## α-Al$_2$O$_3$, $\mathrm{Si_{Al}}$–$\mathrm{H_{i}}$ complex, charge -1, spin 1/2, about C3 symmetry, nucleus: Al with 6 O at 1.84 to 1.98 Å, 3.2 Å from the atom with the most spin, mean of 3 alike
HSE06 hybrid DFT results
remark: the isotropic part lacks core polarization
principal ²⁷Al hyperfine coupling of smallest magnitude: 6.85 MHz
intermediate-magnitude principal value of the ²⁷Al hyperfine tensor: 7.17 MHz
largest-magnitude principal value of the ²⁷Al hyperfine tensor: 9.52 MHz

## an N dangling bond (backed by two Ga and one Al) near the interface of Si3N4 on the polar faces of Al0.25Ga0.75N, 1.0 Å into the Al0.25Ga0.75N from interface 2, the N face, (000-1), of Al0.25Ga0.75N against Si3N4, total charge 0, reaction: N• + H2 → N-H + H
r2SCAN meta-GGA results
remark: one path at one site in one model; the bonds that change differ from those named; the released atom ends up bonded, not free; an end point may not be fully relaxed; more than one step, with one saddle converged; the path dips below its end; not checked against measurements
energy of the transition state relative to the final state: 0.59 eV

## the gas-phase protolysis WCl5 + HCOOH → W(HCOO)Cl4 + HCl
PBE0-D3(BJ)//ωB97X-D3(BJ) results
remark: the same calculation in ωB97M-V missed its lab check on transition metals' reaction enthalpies; strong spin-orbit coupling is left out
Δ$_r$H(298 K): -12.9 kJ/mol

## amorphous mixed oxide of indium, gallium and zinc in the atomic proportions 1:2:1, O atom (bonded to 1 In, 1 Ga and 2 Zn at 1.90 to 2.19 Å), defect-free, quenched sample 3
LAK on r2SCAN geometries results
remark: such values missed their lab check; a learned potential made the glass
nuclear quadrupole coupling constant C_Q of ¹⁷O: -2.20 MHz

## CaAg (Cmcm)
r2SCAN + spin-orbit coupling + Boltzmann transport results
remark: the same calculation in r2SCAN missed its lab check
electron-phonon resistivity at 373 K along [100]: 19.2 micro-ohm cm
electron-phonon resistivity at 373 K along [010]: 17.2 micro-ohm cm
electron-phonon resistivity at 373 K along [001]: 9.51 micro-ohm cm
phonon-limited electrical resistivity at 373 K, averaged over directions: 13.9 micro-ohm cm

## dissociation of adsorbed NbBr$_2$ into NbBr* and Br* on Si-terminated NbSi$_2$(10$\bar{1}$2)
harmonic transition-state theory on optB88-vdW//rev-vdW-DF2 results
remark: the same calculation in rev-vdW-DF2 missed its lab check on barriers; the surface itself rearranges
base-10 logarithm of the forward reaction rate constant in s⁻¹ at 200 °C: 9.0
base-10 logarithm of the forward reaction rate constant in s⁻¹ at 300 °C: 9.7
base-10 logarithm of the forward reaction rate constant in s⁻¹ at 400 °C: 10.2

## beta-Ga$_2$O$_3$, Pd diffusing interstitially, path: the lowest for long-range travel along one line, charge 0
r2SCAN meta-GGA results
remark: not checked against measurements
lowest eigenvalue of the saddle-point elastic dipole tensor relative to the orientation-averaged ground state (positive for lattice expansion): -2.2 eV
middle principal value of the elastic dipole difference between the transition state and the orientational average of the ground state, positive for expansion: -2.2 eV
highest principal value of the activation elastic dipole tensor (saddle point minus orientation-averaged ground state, positive for expansion): 0.6 eV

## bare Cu(111), O atom (in CO; bonded to C) of reacted tricarbonyl(1,3-cyclohexadiene)ruthenium (split into C8H8O2Ru (on Cu) and CO (on Cu)), coverage 1.14 per nm²
PBEsol ΔSCF on r2SCAN+rVV10 geometries results
remark: its lab check passed, but had no case like this; other products may be lower
O 1s XPS peak position on a Fermi-referenced binding-energy scale calibrated with one measured line: 531.47 eV

## gas-phase ion-pair formation e⁻ + GaH2(NMe2) → GaH2⁺ + NMe2⁻ + e⁻
r2SCAN-D4//ωB97X-D3(BJ) results
remark: not checked against measurements
minimum energy thermochemically required for the reaction at 0 K: 9.98 eV

## α-quartz SiO$_2$, $\mathrm{Al_{Si}}$–$\mathrm{H_{i}}$ complex, charge +1, spin 1/2, about C1 symmetry, nucleus: H with 1 O at 0.98 Å, part of the defect, 3.33 Å from the atom with the most spin
PBEsol on HSE06 geometries results
remark: HSE06, which gave the structure, may spread the hole too far
isotropic component of the ¹H hyperfine tensor: 0.11 MHz
¹H dipolar hyperfine coupling T (A∥ = a$_{iso}$ + 2T): 1.04 MHz
∫(ρ↑ − ρ↓) dV over the atom's Voronoi cell: -0.001 electrons

## [Cr(HO$_2$)$_2$(H$_2$O)$_4$]⁺ in aqueous solution, octahedral, quartet, ligand bound by 2 O, protonated at O ×2; ligand, in any protonation state: peroxide
B3LYP-D4/C-PCM with no outer waters results
highest harmonic vibrational frequency: 3800 cm⁻¹

## amorphous InGaZnO4, O atom (bonded to 1 Ga and 2 Zn; to 1 In, 1 Ga and 1 Zn without the defect; 3.83 Å from the defect) at an O vacancy holding one H (charge -1; as H on metal; the missing O was bonded to 1 In and 2 Ga; nearest metals Ga at 1.5 Å, Zn at 1.6 Å, Zn at 2.3 Å, Ga at 2.5 Å and Ga at 3.0 Å)
LAK on r2SCAN geometries results
remark: such values missed their lab check; a learned potential made the glass; metals trap two of the electrons, and in HSE06 such forms are almost never as stable as charge +1
nuclear quadrupole coupling constant C_Q of ¹⁷O: 4.19 MHz

## gas-phase reaction BF3(NMe3) → BF3 + NMe3
ωB97M-V//PBE0-D3(BJ) results
remark: this method missed its lab check
ΔH$_{diss}$(298 K) of the bond: 122.1 kJ/mol
reaction Gibbs energy, Δ$_r$G, at T = 298 K and p = 1 bar: 70 kJ/mol
reaction Gibbs energy, Δ$_r$G, at T = 500 K and p = 1 bar: 34 kJ/mol
reaction Gibbs energy, Δ$_r$G, at T = 700 K and p = 1 bar: 0.0 kJ/mol

## amorphous Si3N4 with 4.3 NH2 and 4.3 NH per nm², carrying the product of N-H* + Mo(NtBu)2(NMe2)2 → N-Mo(NtBu)2(NMe2)* + HNMe2, reaction Mo(NtBu)2(NMe2)* + H2 → MoH(NtBu)(NHtBu)(NMe2)*, 2.33 nm² cell, gas at 10 Pa
transition-state theory on HSE06-D3(BJ)//r2SCAN+rVV10 results
remark: not checked against measurements; its edge-sharing tetrahedra may be unusually reactive; one patch of a glass that a learned potential made; the product can fall back, so it assumes a further step that takes 1 s; the slab has a lower form; with estimated vibrations
log₁₀ of the net reaction rate per surface site (s⁻¹) at 150 °C, side reactions ignored: -14.6
log₁₀ of the net reaction rate per surface site (s⁻¹) at 250 °C, side reactions ignored: -14.1
log₁₀ of the net reaction rate per surface site (s⁻¹) at 350 °C, side reactions ignored: -13.7
log₁₀ of the net reaction rate per surface site (s⁻¹) at 450 °C, side reactions ignored: -13.4

## substitutional N on the O site plus added F near the a-SiO$_2$/a-InGaZnO$_4$ heterointerface (interface model 2), 6.4 Å into the amorphous InGaZnO4 from interface 1
r2SCAN meta-GGA results
remark: one site in one model; includes a wider rearrangement of the stack; not checked against measurements
F binding energy at fixed charge state q = +2 (free-atom reference, positive = bound): 3.28 eV
F binding energy at fixed charge state q = 0 (free-atom reference, positive = bound): 3.05 eV

## gaseous MoCl4I⁺, singlet, cation of: tetrachloroiodomolybdenum
r2SCAN-D4//ωB97X-D3(BJ) results
remark: a ground state's spin is unsure
singlet-to-triplet electronic energy change: 0.49 eV

## NH$_3$/CoSi(100) with mixed Co/Si termination
rev-vdW-DF2 results
shortest adsorbate-to-substrate N–Co bond distance: 2.03 angstrom
N-H bond length of the adsorbed species: 1.02 angstrom

## gaseous BCl2(NHiPr)
PBE0-D3(BJ) results
molecular dipole: 3.21 D
E$_{HOMO}$: -7.87 eV
theoretical HOMO–LUMO gap: 7.53 eV
ZPE: 312.1 kJ/mol
standard molar entropy S°_m(298 K): 387 J/(mol K)
harmonic vibrational frequency of the most intense IR band: 1540 cm⁻¹

## polar o-Hf$_{0.5}$Zr$_{0.5}$O$_2$ co-doped with cation-site Al (12.5%) and anion-site F (6.25%), stress-free, one quasi-random Hf14Zr14Al4O60F4 cell, single domain, axis 1 the long one and 3 along the polarization as counted from fluorite
r2SCAN+rVV10 results
remark: not checked against measurements; a more distorted form of the stress-free polar phase is lower
33 component of the piezoelectric stress tensor e: -1.72 C m⁻²
31 component of the piezoelectric stress tensor e: -2.62 C m⁻²
32 component of the piezoelectric stress tensor e: -1.76 C m⁻²
15 component of the piezoelectric stress tensor e: -0.54 C m⁻²
24 component of the piezoelectric stress tensor e: 0.60 C m⁻²

## wet-etch step in which H$_3$PO$_4$ in water breaks the In-O bond of the In$_2$O$_3$ cluster model In(OH)$_2$(H$_2$O)-OIn(OH)$_2$(H$_2$O), 3 further explicit waters, etchant at 1 mol/L, a path on which the metal first binds the new group
LC-ωPBE-D3(BJ)/SMD//B3LYP-D4 results
remark: this method missed its lab check; the change with temperature is unreliable; the metal has fewer neighbors than in many solids, so may react far more easily than its film; the metal may hold too few waters; ωB97M-V's barriers on metals are below measured ones; forms with a further bridge, which can be much lower, were left out
base-10 logarithm of the per-bond Eyring rate in s⁻¹ at 80 °C and an etchant concentration of 1 mol L⁻¹: 8.2
base-10 logarithm of the per-bond Eyring rate in s⁻¹ at 160 °C and an etchant concentration of 1 mol L⁻¹: 9.0

## non-crystalline Ga-Zn oxide of metal composition Ga:Zn = 1:1, O atom (bonded to 3 Ga at 1.90 to 1.95 Å), defect-free, quenched sample 2
r2SCAN with semicore states results
remark: such values missed their lab check; a learned potential made the glass
nuclear quadrupole coupling constant C_Q of ¹⁷O: 6.08 MHz

## isolated Cr atom on substrate-free 1H-MoS$_2$ single layer with a through-thickness S divacancy, one S atom missing from each face at the same lateral site
r2SCAN+rVV10 results
remark: this method missed its lab check; the top is a crossing of two electronic states
energy at the penetration transition state, referenced to the free atom: 0.49 eV
formation energy of the pass-through transition state, referenced to bulk Cr: 4.24 eV
energy relative to an adatom on the pristine sheet at the transition state for passing through: 1.86 eV

## near-interface oxygen vacancy at SiO$_2$/4H-SiC(11$\bar{2}$0), 0.0 Å into the amorphous SiO2 from interface 1, total charge 0, reaction: Si-Si + H2 → Si-H + H-Si
HSE06 hybrid DFT results
remark: one path at one site in one model; may include a change elsewhere in the stack; the reactants have a lower arrangement; not checked against measurements
relative energy of the initial state (zero: separated neutral site and H$_2$ gas molecule): 0.43 eV

## antipolar Pbca HfO$_2$ (100) slab in vacuum (6 cation layers), indexed on a 10.0 × 5.2 × 5.0 Å cell, with 1 H2O taken up on each face per 26 Å² cell
HSE06 on r2SCAN+rVV10 geometries results
remark: not checked against measurements; sensitive to the arrangement of H
absolute electrostatic potential energy difference between the vacuum regions on either side of the slab: 0.00 eV
IP − IP_bare (each from the bulk valence band edge and averaged over both faces): -0.86 eV

## gas-phase reaction SnH2Me2 → SnH2Me + Me
r2SCAN-D4//PBE0-D3(BJ) results
ΔH$_{diss}$(298 K) of the bond: 264.2 kJ/mol

## amorphous mixed oxide of indium, gallium and zinc in the atomic proportions 1:3:6, Ga atom (bonded to 4 O; to 5 O without the defect; 3.23 Å from the defect) at interstitial H (charge +1; as a hydroxyl; nearest metals Zn at 2.4 Å, Zn at 2.5 Å, Zn at 2.6 Å, Zn at 2.8 Å and Zn at 2.9 Å)
LAK on r2SCAN geometries results
remark: such values missed their lab check; a learned potential made the glass; includes a lasting rearrangement of the glass
C_Q (e²qQ/h) of ⁷¹Ga: 23.5 MHz

## polar orthorhombic HfO$_2$ (Pca2₁) with N on 3.12% of anion sites, charge-compensated by vacancies on 1.56% of O sites, stress-free, Hf32O61N2 cell, single domain, axis 1 the long one and 3 along the polarization as counted from fluorite
DFT (PBEsol) results
remark: not checked against measurements
elastic tensor component C$_{44}$: 86 GPa
elastic tensor component C$_{55}$: 88 GPa
elastic tensor component C$_{66}$: 123 GPa

## AlN(0001), with NH2 on three in four of the top Al atoms and NH3 on the rest, reaction N-H* + Ru(acac)2(CO)2 → N-Ru(acac)(CO)2* + Hacac (Ru(acac)2(CO)2 = bis(acetylacetonato)dicarbonylruthenium), 1.00 nm² cell, gas at 10 Pa
transition-state theory on optB88-vdW//r2SCAN+rVV10 results
remark: r2SCAN+rVV10 missed its lab check on sticking probabilities; a higher saddle may lie on the way; crowded by its periodic images; no saddle was found; the polar slab has an unscreened field
log₁₀ of the net reaction rate per surface site (s⁻¹) at 150 °C, side reactions ignored: -7.7
log₁₀ of the net reaction rate per surface site (s⁻¹) at 250 °C, side reactions ignored: -5.8
log₁₀ of the net reaction rate per surface site (s⁻¹) at 350 °C, side reactions ignored: -4.7
log₁₀ of the net reaction rate per surface site (s⁻¹) at 450 °C, side reactions ignored: -4.1

## gas-phase reaction TaI2 → TaI + I
a collision-limit estimate on ωB97M(2)//PBE0-D3(BJ) results
remark: not checked against measurements; a ground state's spin is unsure; spin-orbit coupling is treated only roughly
log10 of the upper limit to the high-pressure-limit rate constant (s⁻¹) at 200 °C: -28.3
log10 of the upper limit to the high-pressure-limit rate constant (s⁻¹) at 300 °C: -20.5
log10 of the upper limit to the high-pressure-limit rate constant (s⁻¹) at 400 °C: -15.1

## the reaction SiH4* → SiH3* + H* on Ru(0001) precovered with 11.8 Si per nm², 1.02 nm² cell
harmonic transition-state theory on optB88-vdW//rev-vdW-DF2 results
remark: the same calculation in rev-vdW-DF2 missed its lab check on clean surfaces' barriers; the layer has a lower arrangement that the search missed
log₁₀ of the surface reaction probability per collision from the gas phase at 300 °C: -2.3

## the aqueous cleavage of the Si-H bond of SiH(SiH3)2-H (a cluster model of silicon) by OH⁻ with N(CH3)4⁺, 3 further explicit waters, etchant at 1 mol/L, its parts already together, associative path
ωB97M-V/SMD//B3LYP-D4 results
remark: this method missed its lab check; in ωB97M-V/SMD it lies below a neighboring minimum, so is no barrier from that side
G$_{rel}$ of the 3rd TS (H transfer, T = 25 °C, zero at separated reactants): 50.3 kJ/mol

## dissociative attachment process e + SiHClBrI → Cl⁻ + SiHBrI in the gas phase
ωB97M-V//ωB97X-D3(BJ) results
remark: not checked against measurements
minimum energy thermochemically required for the reaction at 0 K: 1.02 eV